Compound & Space group & Case & Method & Remark & Result \\
\hline
outward diffusion of P at the stepped Ir(211) surface & - & 1.4 P atoms/nm², from its most stable site 2.15 to 4.3 Å deep to that up to 2.15 Å deep & BEEF-vdW on rescaled rev-vdW-DF2 geometries & not checked against measurements; metastable, as a structure with a displaced host atom lies over 1 eV lower; the saddle leads to a state with a displaced host atom; not the effective barrier, as the route passes a lower minimum that would trap the atom & energy of the saddle point relative to the starting site, without zero-point energy 0.13 eV \\
wurtzite AlN co-doped with 25% Mg and 25% Hf on the cation sublattice, with the dopants restricted to every other basal plane & - & stress-free, Al24Mg12Hf12N48 cell, lowest unconstrained path found for polarization reversal in 48 formula units & LDA & not checked against measurements & ferroelectric switching barrier 21.0 meV per formula unit \\
amorphous phase of In-Ga-Zn-O with 5:1:6 cation stoichiometry & - & O atom (bonded to 2 In and 1 Zn at 1.92 to 2.07 Å), defect-free, quenched sample 5 & LAK on r²SCAN geometries & such values missed their lab check; a learned potential made the glass & NQCC C_Q for ¹⁷O 3.51 MHz \\
Ta2O5 (amorphous, 4.7 surface OH per nm²) & - & Cl atom (in AlCl2; bonded to Al; accepting an H bond from O) of the adsorbed product of the step O-H* + AlCl3 → O-AlCl2* + HCl, coverage 0.79 per nm² & PBEsol ΔSCF on r²SCAN+rVV10 geometries & its lab check passed, but had no case like this; one small patch, and a learned potential made the glass; the surface is metastable, as it has a lower form; the product may have lower forms & BE(Cl 2p3/2) relative to E_vac of the surface prior to adsorption (single-line experimental calibration) 203.16 eV \\
Ni_i in a-SiOCN:H (11% H) & - & charge -1, Fermi level at mid-gap, mean over cells' lowest sites & HSE06 on r²SCAN geometries & not checked against measurements; the glass is a bond-switching model; this method may prefer other sites & solution energy relative to a free Ni atom -0.98 eV \\
Zn at the coincidence interface of Ru(0001) with N-terminated WC-type TaN(0001) & - & substituting on the most compressed Ru site, one solute atom per 1.01 nm², matched at 16:13 surface cells, rotated by 13.9°, TaN strained by 2.2% and 2.2% & r2SCAN & not checked against measurements; an idealized interface, with no sites tried inside the TaN & segregation energy relative to a substitutional site in bulk Ru (negative = favorable segregation) -0.80 eV \\
a-SiO2 slab carrying 1.4 free OH per nm² of surface & - & etch step (*O)3SiF + HF(g) → (*O)2SiF2 + *OH (HF breaking the Si-O back bond, with a neighbouring group of the surface as the proton's relay), at the Si that starts bonded to F at 1.58, O at 1.63, O at 1.63 and O at 1.65 Å, whose 1.63 Å bond breaks, 1.45 nm² cell & HSE06-D3(BJ)//r²SCAN+rVV10 with a ωB97M-V cluster correction & r2SCAN+rVV10 missed its lab check on barriers; one patch of a glass that a learned potential made; one site of one small amorphous model; other bonds change too; the surface is metastable, as it has a lower form & activation energy from the adsorbed state 1.77 eV; transition-state energy relative to the separated reactants 1.21 eV; energy barrier for the reverse reaction 2.46 eV \\
monoclinic HfO2 & P21/c & S_{O}–Ti_{Hf} center, charge -1, spin 1/2, on the O site with 3 Hf at a mean 2.08 Å, about C1 symmetry, nucleus: O with 1 Ti at 2.02 Å and 3 Hf at 2.10 to 2.20 Å, 2.02 Å from the atom with the most spin & r²SCAN on HSE06 geometries & in a test radical the isotropic part was over 25% off the all-electron value & isotropic hyperfine parameter a for ¹⁷O -0.40 MHz; A_dip(¹⁷O) (A∥ = A_iso + 2A_dip) -2.59 MHz \\
amorphous phase of In-Ga-Zn-O with 1:3:2 cation stoichiometry & - & H atom (of a hydroxyl; nearest O at 1.003 and 1.63 Å; its O has Ga at 1.95 Å (which has 4 O), Zn at 2.00 Å (5 O), Zn at 2.22 Å (4 O)) at interstitial H (charge +1; as a hydroxyl; nearest metals Ga at 2.3 Å, Zn at 2.4 Å, Zn at 2.5 Å, Zn at 2.7 Å and Ga at 2.9 Å) & LAK on r²SCAN geometries & such values missed their lab check, which had only other elements; a learned potential made the glass; includes a lasting rearrangement of the glass & ²H quadrupolar coupling constant (C_Q) 0.186 MHz; asymmetry parameter of the nuclear quadrupole interaction 0.06 \\
sinoite (Si2N2O) & - & point defect O_{N}, net spin 1 μB at charge 0 and 0 μB at charge -1, in a metastable form at charge -1 & DD-r²SCAN + one-dimensional multiphonon theory with HSE06 coupling & one charge is never the lowest (negative U); such values missed their lab check badly, and real capture can be far faster & direct NMP electron capture cross section, 300 K, charge state 0 1.3e-15 cm² \\
amorphous In-Ga-Zn oxide (In:Ga:Zn = 4:1:1) & - & O atom (bonded to 4 In; 2.92 Å from the defect) at an O vacancy with one H 2.6 Å away (charge -1; as H on metal; the missing O was bonded to 3 In and 1 Zn; the metals nearest to the vacant site are Ga at 1.7 Å, In at 1.7 Å, In at 2.5 Å, In at 2.9 Å and Zn at 3.2 Å) & LAK on r²SCAN geometries & such values missed their lab check; a learned potential made the glass; metals trap two of the electrons, and in HSE06 such forms are almost never as stable as charge +1 & NQCC C_Q for ¹⁷O 1.69 MHz \\
reaction Ti(CH3)* + H* → Ti* + CH4* on Si/Ti-terminated C54-TiSi2(131) (axes a < b < c) & - & - & RPBE//rev-vdW-DF2 & the saddle is only one stage's, and another may be higher; DFT didn't follow the whole path & activation energy Ea (reference: reactants adsorbed separately) 0.81 eV \\
NH2 added to a Si dangling bond backed by two N and one O, near the interface between Si2N2O and the (001) face of Si & - & 3.4 Å into the amorphous Si2N2O from interface 2 & r2SCAN & one site in one model; shallow levels aren't counted; a lower structure may be missing; the passivant also bonds to other atoms & thermodynamically stable charge state across the entire band gap of Si 0.00 e \\
hexagonal BN & - & point defect Mg_{B}, at the measured lattice, charge +1, spin 1, about C3v symmetry & DD-PBE0 on HSE06 geometries & - & net unpaired spin on all boron atoms combined 0.05 electrons; net unpaired spin on all magnesium atoms combined 0.00 electrons; net unpaired spin on all nitrogen atoms combined 1.95 electrons \\
Si2H6* dissociating into SiH3SiH2* and H* on Ru/Si-terminated RuSi (CsCl type) (110) precovered with 6.2 CO per square nanometre & - & 0.97 nm² cell & optB88-vdW//rev-vdW-DF2 & the same calculation in rev-vdW-DF2 missed its lab check on clean surfaces' barriers; the saddle has no imaginary mode on a rigid slab; the top lies below the separated reactants or products & reverse activation barrier from the separately adsorbed products 0.81 eV \\
a-InGaZnO4 terminated by OH at an areal density of 6.9 nm⁻² & - & band of the Al-O stretch of O bonded to Al, Ga and Zn (mixed with the skeletal bend at Ga bonded to five O; one mode per cell) at the reacting site before the step O-AlMe(OiPr)* + H2O → O-Al(OH)(OiPr)* + CH4 (earlier: AlMe2(OiPr) monomer binds at O-H and loses Me as CH4), 1.2 nm² cell & rev-vdW-DF2 & such values missed their lab check in r2SCAN+rVV10; one small patch, and a learned potential made the glass & band position (harmonic approximation) 821 cm^-1 \\
hydroxylated α-Al2O3(0001), with 15.3 bridging OH per nm² & - & N atom (in a molecule with no bond to the surface; bonded to 2 N; accepting an H bond from O) of intact adsorbed benzotriazole, coverage 0.73 per nm² & r²SCAN ΔSCF on r²SCAN+rVV10 geometries & its lab check passed, but had no case like this & BE(N 1s) relative to E_vac of the surface prior to adsorption (single-line experimental calibration) 404.90 eV \\
amorphous TiO2 & - & reaction Ti-O + CH3OH → Ti-OCH3 + H-O of one molecule with one Ti-O bond, at one 1.93 Å bond picked for a low product, with the attacked Ti bonded to 5 O, and the leaving O to 2 Ti at an angle of 155° to the bond & r²SCAN on r²SCAN+rVV10 geometries & barely checked against measurements; a learned potential made the glass; other bonds change too; probably about 0.2 eV too low, to judge by coupled cluster on molecules; the search is unsure in glasses with a metal; the attacked bond doesn't fully break; includes a lasting rearrangement of the glass & transition state energy ETS (referenced to the free gas and pristine glass) 1.56 eV \\
a-In-Ga-O (cation ratio In:Ga = 1:2) & - & O atom (bonded to 1 In and 2 Ga; 3.69 Å from the defect) at interstitial H (charge -1; as a hydroxyl; nearest metals Ga at 2.5 Å, In at 2.7 Å, Ga at 2.8 Å, Ga at 3.0 Å and In at 3.1 Å) & LAK on r²SCAN geometries & such values missed their lab check; a learned potential made the glass; metals trap two of the electrons, and in HSE06 such forms are almost never as stable as charge +1 & NQCC C_Q for ¹⁷O 5.01 MHz \\
(OH + H)/Si(100)-(2×1) (one pair per dimer, all OH on one side of the row) & - & Al atom (in C6H19AlN3; bonded to 3 N, and to O of the surface) of reacted Al(NMe2)3 (turned into C6H19AlN3 (with H from the slab, on O)), coverage 0.85 per nm² & r²SCAN on r²SCAN+rVV10 geometries & the surface is metastable, as it has a lower form; other products may be lower & ground-state Bader charge of Al 2.43 e; net Bader charge of the core-ionized aluminum atom, core-hole charge included 2.81 e; extra electrons in the adsorbate's Bader volumes with the core hole relative to the ground state (overestimate of charge transfer) 0.18 \\
amorphous In-Ga-Zn oxide (In:Ga:Zn = 1:3:6) & - & H atom (of a hydroxyl; nearest O at 0.990 and 1.81 Å; its O has In at 2.10 Å (which has 5 O), Zn at 2.26 Å (5 O), In at 2.28 Å (5 O)) at an O vacancy holding two H (charge +2; as one H on metal and a hydroxyl; the missing O was bonded to 3 In and 1 Zn; nearest metals In at 2.2 Å, In at 2.4 Å, Zn at 2.5 Å, In at 3.1 Å and In at 3.2 Å) & HSE06 on r²SCAN geometries & such values missed their lab check, which had only other elements; a learned potential made the glass & ²H quadrupolar coupling constant (C_Q) 0.224 MHz; asymmetry parameter of the nuclear quadrupole interaction 0.02 \\
rhombohedral LiNbO3 & R3c & point defect Cu_{i}, with the pure elements as reservoirs & HSE06 & a lower state may be missing; the guest may have taken a host atom's site; not checked against measurements & ΔHf (EF = E_VBM + Eg/2) 0.46 eV \\
the reaction SiH3CH3* → SiH2CH3* + H* on Si-terminated TaSi2(10-12) precovered with 7.9 CH3 per nm² & - & 1.53 nm² cell & harmonic transition-state theory on RPBE//rev-vdW-DF2 & the surface itself rearranges; the layer rearranges into a higher form than its reference, and a lower one may exist; an adsorbed state may be short-lived; the layer has a lower arrangement that the search missed; counts from the reactant's rearranged layer; the top may be too high, as its layer is in a higher form than the reactant's; only an estimate, as no saddle converged & lg(k_rev/s⁻¹) at 300 °C, site-normalised, unit coverages 8.8 \\
aqueous cleavage of the Si-O bond of Si(OH)2-O in the ring Si(OH)2O(SiH2O) (a cluster model of strained SiO2) by two HF & - & 3 further explicit waters, etchant at 1 mol/L, its parts already together, associative path & LC-ωPBE-D3(BJ)/SMD//B3LYP-D4 & this method missed its lab check; the change with temperature is unreliable & log10 of the pseudo-first-order Eyring rate constant per bond in s⁻¹ at 80 °C and 1 mol/L preassociated etchant 6.1 \\
first intermediate in the aqueous cleavage of the Si-N bond of Si(OH)F2-NHSiH3 (a cluster model of silicon nitride) by HF with H3PO4 & - & 3 further explicit waters, etchant at 1 mol/L, its parts already together, associative path; at this point: adduct & ωB97M-V/SMD//B3LYP-D4 & - & WBI(Si–N_leaving) 0.69; IAO charge on the central Si atom 1.96 e; IAO partial charge of the leaving nitrogen atom -1.16 e \\
amorphous Ga-Zn oxide (Ga:Zn = 5:1) & - & O atom (bonded to 3 Ga; 3.52 Å from the defect) at an O vacancy holding one H (charge -1; as H on metal; the missing O was bonded to 2 Ga and 2 Zn; nearest metals Zn at 1.6 Å, Ga at 1.8 Å, Ga at 2.1 Å, Zn at 2.2 Å and Ga at 3.2 Å) & r2SCAN & not checked against measurements; a learned potential made the glass; metals trap two of the electrons; without the cell's charged background, about 0.2 eV higher per unit of positive charge; with the core hole its sign may differ & initial-state O 1s core-level shift (CLS) from the mean O binding energy in the defect-free film -0.04 eV; initial-state O 1s core-level shift (CLS) from the same atom's binding energy in the pristine structure 0.16 eV \\
SiF4 on clean GaN(10-10) & - & coverage 1.01 per nm², intact & r²SCAN+rVV10 & partly dissociated, with a bond stretched by over 18% & net charge of the adsorbed species by Bader partitioning -0.04 e; vacuum-level change caused by the adsorbate 0.74 eV \\
thermal atomic layer deposition of Co on Co(0001) using bis(ethylcyclopentadienyl)cobalt followed by H2O2 & - & doses: 10 Pa for 2 s then 100 Pa for 10 s, with 5 s purges & a mean-field microkinetic model on RPBE//rev-vdW-DF2 (worse than guessing on published processes) & this model missed its lab check; the model has no sink for the precursor's carbon, so any that stays limits growth; saturation is unsure, as dense layers rebuild the surface; no growth of Co; that may be false, as this functional puts deposition too far uphill & net Co atom uptake per ALD cycle at 100 °C 0.00 atoms/nm²; net Co atom uptake per ALD cycle at 200 °C 0.00 atoms/nm² \\
wurtzite BeO & P63mc & Nb on Be's site & DD-RSH-CAM & - & Nb–O nearest-neighbour bond length for charge 0 2.03 Å; Δr(Nb) from the lattice site, q = 0 0.25 Å; Nb–O nearest-neighbour bond length for charge -1 2.03 Å; Δr(Nb) from the lattice site, q = -1 0.45 Å; Nb–O nearest-neighbour bond length for charge -2 2.01 Å; Δr(Nb) from the lattice site, q = -2 0.62 Å \\
NH2* on Al/Cu-terminated η2-CuAl(001), Miller indices in the b < c < a setting & - & - & r²SCAN+rVV10//rev-vdW-DF2 & the same calculation in rev-vdW-DF2 missed its lab check & formation energy relative to NH3(g) and H2(g) -1.25 eV \\
Os2Al3 & I4/mmm & free-standing 0.63 nm diameter [100] nanowire, 7 atoms per repeat, as Al4Os3 & r2SCAN & - & N_broken/N_bulk for bonds no longer than 3.2 Å in the ideal cut 41 %; share of atoms with fewer nearest neighbours than in the bulk (ideal cut) 100 % \\
the reaction Rh(acac)(cod)* → Rh(cod)* + acac* on Rh(111) precovered with 15.9 Zn per nm² & - & 1.57 nm² cell, acac: acetylacetonate, cod: 1,5-cyclooctadiene & harmonic transition-state theory on optB88-vdW//rev-vdW-DF2 & the same calculation in rev-vdW-DF2 missed its lab check on clean surfaces' barriers; may be too fast, as any rise to the separated fragments isn't counted & log10(kf/s⁻¹) at 200 °C 11.0; log10(kf/s⁻¹) at 300 °C 11.4; log10(kf/s⁻¹) at 400 °C 11.7; base-10 logarithm of the reactive sticking coefficient at 300 °C 0.0 \\